DFT results

1. parallel bilayer of CdI2-type CaCl2 on InSe in AbbA AbC stacking, atomic planes listed from the bottom, A/B/C for anions, layers strained to share one in-plane unit cell: DFT (LDA) (remark: not checked against measurements) total-energy difference E_tot − E_tot(AbbA BcA) 54.90 meV per unit cell, interlayer distance between facing atomic planes 3.657 angstrom, change in electrostatic potential from the bottom vacuum to the top vacuum 71.1 mV
2. cleavage of the Si-O bond in the HSQ model cluster SiH(OSiH3)2-OSiH3 by aqueous F⁻, with 3 extra explicit water molecules and 1 M etchant, via an associative route: r2SCAN-D4/SMD//B3LYP-D4 (remark: this method missed its lab check; the change with temperature is unreliable) common logarithm of the transition-state theory (TST) rate per bond per second in 1 molar etchant at 80 °C 2.0